First-principles data

brookite TiO$_2$ with 2 Ti replaced by Te in a cell of 8 formula units, one quasi-random realization, no residual stress by DFT-LDA (remark: the same calculation in r2SCAN+rVV10 missed its lab check; these methods wrongly put other TiO2 phases below rutile; the brookite cell's phonons weren't tested) -> relative energy (rutile = 0) -20.5 meV per formula unit